Computed values

| compound | space group | system | functional | remark | electronic density of states near the Fermi level (within about 0.4 eV) [states/eV per atom] |
|---|---|---|---|---|---|
| LaCuCoP2 | I-4m2 | Lu_La, on 1 of 5 sublattice sites | HSE06 | - | 0.274 |
| Sc3ZnO | Pm-3m | - | LDA | - | 0.535 |
| Pd2AuZn | P4/mmm | Hg substituting for Au, 1 in 8 | HISS | - | 0.192 |
| ordered CoAs0.25Sb0.75 | Pmm2 | Vac_Sb^0 (site 3 of 3), calculated in a cell of 32 atoms | PBEsol | - | 0.801 |
| Ti5C3Si2 MAX phase | - | Ta_Ti (site 1 of 3), on 1 of 20 sublattice sites | r2SCAN | - | 0.338 |
| HfNbMo2N4 | P3m1 | - | HSE03 | - | 0.433 |
| CaSc2Cu9 | C2/m | Cu_Sc^0, calculated in a cell of 36 atoms | LDA | doubtful: the k-mesh, or the interpolation on it, may be too coarse | 0.568 |
| Ti8CO4 | P-4m2 | - | MS-PBEl | - | 0.626 |